DFT results

* CGe<sub>7</sub> (P-43m), neutral C vacancy, 32-atom cell, C-rich: PBEsol formation energy -0.61 eV
* CdS<sub>2</sub>SeZn<sub>2</sub> (I-4m2), neutral Cd vacancy, 30-atom cell, from the pure elements: r²SCAN formation energy 4.10 eV
* HfS<sub>8</sub>Sn<sub>3</sub> (Cm), neutral S vacancy (site 8 of 8), 24-atom cell, from the pure elements: PET-OMat-S+D3(BJ) (machine-learned potential) formation energy 1.83 eV
* Co<sub>3</sub>Ge<sub>2</sub>SiTi<sub>3</sub> (P3), neutral Si-on-Ge antisite defect (next to 6 Co and 3 Ti), 27-atom cell, from the pure elements: PW91 (remark: doubtful: it includes the strain energy of another functional's geometry) formation energy -0.75 eV
* AsGa<sub>3</sub>Sb<sub>2</sub> (Imm2), neutral As-on-Ga antisite defect (next to 2 As and 2 Sb), 30-atom cell, from the pure elements: PBE formation energy 1.37 eV
* ordered Mo<sub>0.5</sub>W<sub>0.5</sub>STe (P-6m2), neutral Te vacancy, under -0.75% of biaxial strain in the (0001) plane (on the ordered crystal's own axes), 24-atom cell, from the pure elements: MACE-MPA-0+D3(BJ) (machine-learned potential) formation energy 1.68 eV
* In4AlAs4Sb (Cm), neutral As vacancy (site 4 of 4), 30-atom cell, from the pure elements: PBEsol formation energy 2.28 eV
* 4H-Ge, neutral H in an interstitial position, 32-atom cell, from the pure elements: r²SCAN (remark: doubtful: it includes the strain energy of another functional's geometry) formation energy 1.27 eV
* IrLaSi<sub>3</sub> (I4mm), neutral Ir vacancy, 25-atom cell, from the pure elements: PBEsol formation energy 3.68 eV
* Sn3CGe2 (P3m1), neutral Ge-on-C antisite, 24-atom cell, from the pure elements: PBEsol formation energy -2.76 eV
* ZrSi2 (Cmcm), neutral Si vacancy (next to 4 Si and 4 Zr), 30-atom cell, Si-rich: rSCAN (remark: doubtful: it includes the strain energy of another functional's geometry) formation energy 1.67 eV
* δ-Al<sub>3</sub>Ni<sub>2</sub>, neutral Ni-on-Al antisite defect (6-fold site), 30-atom cell, Ni-rich: PBE (remark: doubtful) formation energy 0.64 eV
* trigonal Se (P3<sub>2</sub>21), neutral H in an interstitial position, 27-atom cell, from the pure elements: PBEsol (remark: doubtful) formation energy 0.65 eV
* L-SbOF (Pnma), neutral H interstitial, 24-atom cell, from the pure elements: LDA (remark: doubtful: it includes the strain energy of another functional's geometry) formation energy 1.10 eV
* Co<sub>3</sub>NiSi<sub>8</sub> (Cmmm), neutral B in an interstitial position, 24-atom cell, from the pure elements: PBE formation energy 2.63 eV
* CNNbTi (R3m), neutral Ti-on-Nb antisite defect, 28-atom cell, from the pure elements: PBE (remark: doubtful: it includes the strain energy of another functional's geometry) formation energy -1.22 eV
* ordered Zr<sub>0.5</sub>Ti<sub>0.5</sub>N (P-6m2), neutral Ti vacancy, 36-atom cell, from the pure elements: MACE-MPA-0 (machine-learned potential) formation energy 4.30 eV
* C<sub>2</sub>MoSi (P6<sub>3</sub>mc), neutral C-on-Si antisite defect, 32-atom cell, from the pure elements: PET-OMat-S (machine-learned potential) formation energy 3.17 eV
* HfS<sub>2</sub>Te<sub>2</sub>W (P-6m2), neutral S vacancy, 24-atom cell, from the pure elements: PBE (remark: doubtful: it includes the strain energy of another functional's geometry) formation energy 2.10 eV
* LiHS (Pcca), neutral S vacancy (site 2 of 2), 48-atom cell, from the pure elements: MACE-MPA-0 (machine-learned potential) formation energy 2.44 eV
* Cu2HfP2 (P-3m1), neutral Hf vacancy, 30-atom cell, from the pure elements: PET-MAD-S 1.6 (machine-learned potential) formation energy 3.61 eV
* ordered In<sub>0.75</sub>Ga<sub>0.25</sub>Se<sub>0.75</sub>S<sub>0.25</sub> (P3m1), neutral Ga-on-S antisite defect, 32-atom cell, from the pure elements: PBE+D3(BJ) (remark: doubtful) formation energy 3.03 eV
* Na3As (P63/mmc), neutral Na-on-As antisite, 24-atom cell, Na-rich: PBE (remark: doubtful: it includes the strain energy of another functional's geometry) formation energy 1.95 eV
* ordered Mg<sub>0.25</sub>Zn<sub>0.75</sub>O (Amm2), neutral O vacancy (next to 2 Mg and 2 Zn), 32-atom cell, from the pure elements: PBE+D3(BJ) (remark: doubtful: it includes the strain energy of another functional's geometry) formation energy 4.97 eV